Pd₃Ni (space group P6₃/mmc), (0001) face, d_slab = 4.4 Å by PBEsol+SOC (remark: doubtful: it includes the strain energy of another functional's geometry) → surface formation energy 1.68 J m⁻²
HfTiNbN₃ (space group P3m1), (112̄0) face, d_slab = 9.3 Å by MS0 (remark: doubtful: it includes the strain energy of another functional's geometry) → surface formation energy 2.45 J m⁻²
VCu₂ (space group P6/mmm), (101̄0) face, d_slab = 17.9 Å by PBEsol → surface formation energy 2.67 J m⁻²
MnPdNiGa (space group I4̄m2), (100) face, d_slab = 7.6 Å by r2SCAN+rVV10 → surface formation energy 1.95 J m⁻²
Li₃TaO₄ (lithium orthotantalate) (space group C2/m), (010) face, d_slab = 7.6 Å by mBEEF (remark: doubtful: it includes the strain energy of another functional's geometry) → surface formation energy 1.40 J m⁻²
Cd₃HgZnS₅ (space group R3m), (112̄0) face, d_slab = 6.1 Å by PBEsol → surface formation energy 0.41 J m⁻²
ScZrRuCo (space group F4̄3m), (110) face, d_slab = 4.5 Å by PET-OMat-S (machine-learned potential) → surface formation energy 1.64 J m⁻²
Hf₂Zr₃Rh₃ (space group Immm), (100) face, d_slab = 8.5 Å by PBEsol → surface formation energy 2.23 J m⁻²
Sc2Se (space group Pnma), (100) surface, 7.2 Å film by r2SCAN → surface formation energy 0.90 J m⁻²
CsPdO₆I (space group P312), (112̄0) face, d_slab = 10.3 Å by r2SCAN → surface formation energy 1.04 J m⁻²
BaZnGa (space group P6₃/mmc), (112̄0) face, d_slab = 8.7 Å by HSE06 (remark: doubtful: it includes the strain energy of another functional's geometry) → surface formation energy 0.68 J m⁻²
MgCdSeTe (space group Cc), (010) surface, 8.8 Å film by LDA (remark: doubtful: it includes the strain energy of another functional's geometry) → surface formation energy 0.39 J m⁻²